Simulation summary

## 3C-silicon carbide (space group F-43m), Cu$_{Si}$, 3C polytype, charge -2, spin 1/2, about C1 symmetry, nucleus: C with 3 Si at 1.80 to 1.82 Å and 1 Cu at 2.04 Å, 2.04 Å from the atom with the most spin
DD-PBE0 on HSE06 geometries results
isotropic ¹³C hyperfine coupling constant: 9.54 MHz
anisotropic ¹³C HFC A$_{aniso}$ (A∥ = A$_{iso}$ + 2A_aniso): 6.07 MHz
Voronoi spin population of the atom: 0.059 electrons

## carbon (space group Fd-3m), Zn$_{C}$, charge +1, spin 3/2, about Td symmetry, nucleus: C with 4 C at 1.53 to 1.54 Å, 3.72 Å from the atom with the most spin, mean of 12 alike
DD-PBE0 on HSE06 geometries results
isotropic ¹³C hyperfine coupling constant: 1.44 MHz
anisotropic ¹³C HFC A$_{aniso}$ (A∥ = A$_{iso}$ + 2A_aniso): 0.57 MHz
Voronoi spin population of the atom: 0.010 electrons